First-principles data

Calculations on a gold dopant on a hafnium site in monoclinic hafnium(IV) oxide (charge 0, spin 1/2, about C1 symmetry, nucleus: Hf with 7 O at 2.04 to 2.25 Å, 3.49 Å from the atom with the most spin) with HSE06 (remark: this charge is never the stable one; the isotropic part lacks core polarization) yield a hafnium-177 hyperfine interaction tensor eigenvalue closest to zero of -4.74 MHz, a ¹⁷⁷Hf HFC principal value A_ii (second largest in magnitude) of -5.65 MHz and a ¹⁷⁷Hf principal hyperfine coupling constant (largest in magnitude) of -5.91 MHz.